Crystal, Space group, Case, Theory, Remark, Result
IrRuLaAsP, C2221, -, MS0, -, density of states within about 0.4 eV of the Fermi level 0.453 states/eV per atom
PdCo3Te8, C2/m, "uniaxial ε_[010] = +1.6%, ε⊥ = 0", r2SCAN meta-GGA, -, "density of states within about 0.4 eV of the Fermi level 0.474 states/eV per atom; energy relative to the unstrained cell 2.056 meV/atom; uniaxial stress, positive in tension 1.645 GPa"
SnPtHf6, P-3, +3% (0001) biaxial strain, DFT (PBEsol), -, "density of states within about 0.4 eV of the Fermi level 0.851 states/eV per atom; energy relative to the unstrained cell 23.23 meV/atom; mean in-plane stress, positive in tension 6.044 GPa"
SnAg3Au3In5, P3m1, -, r2SCAN meta-GGA, doubtful, density of states within about 0.4 eV of the Fermi level 0.401 states/eV per atom
Cu3AsTe4, Pmn21, -, MS-PBEl, -, density of states within about 0.4 eV of the Fermi level 0.412 states/eV per atom
RhHfP, Pnma, +3% (001) biaxial strain, r2SCAN+SOC, doubtful, density of states within about 0.4 eV of the Fermi level 0.208 states/eV per atom
Ir2Ti, Pnma, -, optB88-vdW, -, density of states within about 0.4 eV of the Fermi level 0.696 states/eV per atom; energy relative to the Cmmm structure 39.28 meV/atom
VW3S7Te, P3m1, non-spin-polarized, DFT (PBEsol), -, density of states within about 0.4 eV of the Fermi level 0.262 states/eV per atom
Ca2V2Ni11Pd, I4/mmm, at 6 GPa, TM, -, density of states within about 0.4 eV of the Fermi level 0.836 states/eV per atom
Co10TiTa, Pmmm, -, PBEsol+SOC, -, "density of states within about 0.4 eV of the Fermi level 1.105 states/eV per atom; largest spin moment on one atom 1.427 μB; largest orbital moment on one atom, in size 0.066 μB"
WN, P63mc, -0.8% biaxial strain in the (0001) plane, DFT-LDA, -, density of states within about 0.4 eV of the Fermi level 0.395 states/eV per atom
NiCo10Fe, Pmm2, at a pressure of 15 GPa, HSEsol, -, density of states within about 0.4 eV of the Fermi level 0.306 states/eV per atom; spin polarisation near the Fermi level -37.22 %; largest spin moment on one atom 3.048 μB
ZnCuS2O8, C2/m, +2.25% (001) biaxial strain, DFT (PBEsol), -, "density of states within about 0.4 eV of the Fermi level 0.194 states/eV per atom; spin polarisation near the Fermi level -66.48 %; largest spin moment on one atom 0.632 μB; energy relative to the unstrained cell 5.525 meV/atom; mean in-plane stress, positive in tension 3.466 GPa"
MnIr, P4/mmm, "(001) biaxial strain, ε∥ = +1.5%, ε⊥ = 0", HSE06 hybrid DFT, -, density of states within about 0.4 eV of the Fermi level 0.749 states/eV per atom; spin polarisation near the Fermi level -8.38 %; largest spin moment on one atom 3.990 μB
In2Ag6Au3, C2/m, -, HSE12s+SOC, -, density of states within about 0.4 eV of the Fermi level 0.239 states/eV per atom
Fe3Ta2La, P4/mmm, non-spin-polarized, r2SCAN meta-GGA, -, density of states within about 0.4 eV of the Fermi level 0.698 states/eV per atom